First-principles data

The (010) face of ordered BaSi1.5Ge0.5 (space group No. 44) (slab thickness = 7.1 Å) was studied in PBEsol, where its vacuum work function equals 3.20 eV.

A C-for-N substitution (C_N) (site 2 of 3) in In3GaN3As (space group No. 8) (at a (11-20) biaxial strain of +1% (ordered structure's axes), site fraction 1/12) was studied in PBEsol, where its a-axis lattice constant equals 6.245 Å, its unit-cell edge length b equals 3.527 Å, its unit-cell edge length c equals 12.43 Å, its average bond length at the dopant site (4 nearest neighbors) equals 2.146 Å and its atomic volume change ΔΩ/Ω_0 equals 0.023 %.

A Ti-for-Hf substitution (Ti_Hf) in ordered Hf0.5Zr0.5N (space group No. 164) (substitution level 1/8) was studied in rev-vdW-DF2, where its DOS near E_F (about ±0.4 eV) equals 0.275 states/eV per atom.

Within LDA, the (010) face of AuCdSn8 intermetallic (space group No. 21) (slab thickness = 11.8 Å) is found to have a vacuum work function of 4.18 eV.

A two-dimensional crystal of HfZr2Se6 (hafnium zirconium selenide) (space group No. 162) (1 layer thick) was studied in PET-OMat-S+D3(BJ) (machine-learned potential), where its energy of cleavage equals 0.44 J/m².

Within HSE06, Hg6MgZnS6Se2 (space group Cm) (remark: doubtful: it includes the strain energy of another functional's geometry) is found to have a Hg3ZnS3Se–Hg3MgS3Se mixing energy (Pm endmembers as reference) of 0.336 meV atom⁻¹.

BiBr3 (bismuth bromide) (space group No. 12) was studied in GLLB-SC, where its calculated E_g (direct) equals 4.472 eV.

Ca2PtZn (space group Amm2) was studied in PBE, where its calculated band-gap energy equals 0.00 eV.

Neutral interstitial Li (Li_i) in Li2Si (lithium silicide) (space group No. 166) (24 atoms/cell) was studied in PBE, where its DOS near E_F (about ±0.4 eV) equals 0.203 states/eV per atom.

Experiment gives CoP3 (Im-3) a = 7.707 Å (skutterudite, 298 K). CoP3 (cobalt phosphide) (space group No. 204) was studied in PBEsol, where its a-axis lattice constant equals 7.639 Å.

Within MACE-MPA-0 (machine-learned potential), Na6CuAgO4 (sodium copper silver oxide) (space group No. 148) is found to have a formation energy per atom of -1.11 eV/atom.

The (110) face of TaAs2 (tantalum arsenide) (space group No. 12) (slab thickness = 12.5 Å) was studied in PET-OMAD-S (machine-learned potential), where its specific surface energy equals 1.49 J/m².